Crystal  Space group  Theory  Result
Ni4RhCu3  P2/c  r2SCAN  principal component of the electric field gradient at the rhodium site 1.16 ×10²¹ V/m²; η$_Q$(Rh) 0.64
Ca$_2$MnIr$_3$Si$_4$  #115  r2SCAN  principal component of the electric field gradient at the calcium site 1.17 ×10²¹ V/m²; η$_Q$(Ca) 0.01; unsigned quadrupole coupling constant (QCC) of Ca 1.15 MHz; highest pure quadrupole resonance frequency of calcium 0.247 MHz; principal component of the electric field gradient at the manganese site 2.35 ×10²¹ V/m²; η$_Q$(Mn) 0.00
Mg$_8$Pt$_2$In  #12  r2SCAN  principal component of the electric field gradient at the indium site -9.09 ×10²¹ V/m²; η$_Q$(In) 0.72; unsigned quadrupole coupling constant (QCC) of In 170 MHz; highest pure quadrupole resonance frequency of indium 27.0 MHz
RhGeSbO$_6$  #163  r2SCAN  principal component of the electric field gradient at the rhodium site -1.48 ×10²¹ V/m²; η$_Q$(Rh) 0.00; principal component of the electric field gradient at the germanium site 2.16 ×10²¹ V/m²; η$_Q$(Ge) 0.00; unsigned quadrupole coupling constant (QCC) of Ge 10.2 MHz; highest pure quadrupole resonance frequency of germanium 1.70 MHz
SrPd$_2$In$_3$  #63  r2SCAN  principal component of the electric field gradient at the strontium site -5.34 ×10²¹ V/m²; η$_Q$(Sr) 0.07; unsigned quadrupole coupling constant (QCC) of Sr 39.4 MHz; highest pure quadrupole resonance frequency of strontium 6.56 MHz; principal component of the electric field gradient at the palladium site -3.72 ×10²¹ V/m²; η$_Q$(Pd) 0.17
C$_{24}$H$_{34}$N$_2$O$_2$Si$_2$  #2  r2SCAN+rVV10  principal component of the electric field gradient at the nitrogen site -9.40 ×10²¹ V/m²; η$_Q$(N) 0.18; unsigned quadrupole coupling constant (QCC) of N 4.65 MHz; highest pure quadrupole resonance frequency of nitrogen 3.70 MHz; principal component of the electric field gradient at the silicon site 5.92 ×10²¹ V/m²; η$_Q$(Si) 0.06
Pd2PtTe6  C2/m  r2SCAN+rVV10  principal component of the electric field gradient at the palladium site 2.24 ×10²¹ V/m²; η$_Q$(Pd) 0.00; unsigned quadrupole coupling constant (QCC) of Pd 35.7 MHz; highest pure quadrupole resonance frequency of palladium 10.7 MHz
RbSrLaBr$_6$  #163  r2SCAN+rVV10  principal component of the electric field gradient at the rubidium site 1.02 ×10²¹ V/m²; η$_Q$(Rb) 0.00; unsigned quadrupole coupling constant (QCC) of Rb 3.29 MHz; highest pure quadrupole resonance frequency of rubidium 1.65 MHz; principal component of the electric field gradient at the strontium site 0.88 ×10²¹ V/m²; η$_Q$(Sr) 0.00
EuAl$_2$Ge  #62  r2SCAN  principal component of the electric field gradient at the europium site -1.86 ×10²¹ V/m²; η$_Q$(Eu) 0.19; unsigned quadrupole coupling constant (QCC) of Eu 40.7 MHz; highest pure quadrupole resonance frequency of europium 12.1 MHz; principal component of the electric field gradient at the germanium site -2.61 ×10²¹ V/m²; η$_Q$(Ge) 0.48
SrCdMn2Cl8  P2/m  r2SCAN+U+rVV10  principal component of the electric field gradient at the strontium site -1.14 ×10²¹ V/m²; η$_Q$(Sr) 0.70; unsigned quadrupole coupling constant (QCC) of Sr 8.42 MHz; highest pure quadrupole resonance frequency of strontium 1.35 MHz; principal component of the electric field gradient at the cadmium site 3.90 ×10²¹ V/m²; η$_Q$(Cd) 0.75
CrP$_4$  #15  r2SCAN  principal component of the electric field gradient at the chromium site 7.02 ×10²¹ V/m²; η$_Q$(Cr) 0.09; unsigned quadrupole coupling constant (QCC) of Cr 25.5 MHz; highest pure quadrupole resonance frequency of chromium 12.7 MHz
Er₂PbS₄  Pnma, orthorhombic  r2SCAN  principal component of the electric field gradient at the lead site -4.95 ×10²¹ V/m²; η$_Q$(Pb) 0.54
Au$_2$CuIn  #119  r2SCAN  principal component of the electric field gradient at the copper site 1.06 ×10²¹ V/m²; η$_Q$(Cu) 0.00; unsigned quadrupole coupling constant (QCC) of Cu 5.64 MHz; highest pure quadrupole resonance frequency of copper 2.82 MHz; principal component of the electric field gradient at the indium site 1.03 ×10²¹ V/m²; η$_Q$(In) 0.00
C$_{10}$H$_6$N$_2$O$_6$Re$_2$  #11  r2SCAN+rVV10  principal component of the electric field gradient at the rhenium site -20.0 ×10²¹ V/m²; η$_Q$(Re) 0.72; unsigned quadrupole coupling constant (QCC) of Re 939 MHz; highest pure quadrupole resonance frequency of rhenium 260 MHz; principal component of the electric field gradient at the nitrogen site -6.89 ×10²¹ V/m²; η$_Q$(N) 0.52
NaV$_5$Te$_8$  #8  r2SCAN+rVV10  principal component of the electric field gradient at the sodium site 0.32 ×10²¹ V/m²; η$_Q$(Na) 0.61; unsigned quadrupole coupling constant (QCC) of Na 0.815 MHz; highest pure quadrupole resonance frequency of sodium 0.432 MHz
YPd$_3$S$_4$  #223  r2SCAN  principal component of the electric field gradient at the yttrium site 0.00 ×10²¹ V/m²; principal component of the electric field gradient at the sulfur site -10.3 ×10²¹ V/m²; η$_Q$(S) 0.00; unsigned quadrupole coupling constant (QCC) of S 17.2 MHz; highest pure quadrupole resonance frequency of sulfur 8.61 MHz